First-principles data

At the DFT-HSE06 level, Be_Si in 4H-carborundum (space group P63mc, #186) (4H polytype, charge 0, spin 1, on the hexagonal site of Si, about Cs symmetry, nucleus: Si with 4 C at 1.87 to 1.90 Å, 1.87 Å from the atom with the most spin, mean of 2 alike, the lower in isotropic coupling's size of 2 such) (remark: the isotropic part lacks core polarization) shows an eigenvalue of A(²⁹Si) closest to zero of 8.61 MHz, an intermediate-magnitude principal value of the ²⁹Si hyperfine tensor of 10.8 MHz and a ²⁹Si principal hyperfine coupling constant of largest magnitude of 11.5 MHz.